At the DFT (LDA) level, Ir₄CuNi₃ in Fmm2 shows a calculated band gap of 0.00 eV.
According to DFT-r2SCAN, Sc₈P₂As₂BiSb₃ in C2/m has a density of 5.235 g/cm³, a mean distance to the nearest neighbour of 2.768 Å, a lattice constant a of 11.33 Å, a lattice constant b of 11.32 Å, a lattice constant c of 7.957 Å and a β of the conventional cell of 134.6 °.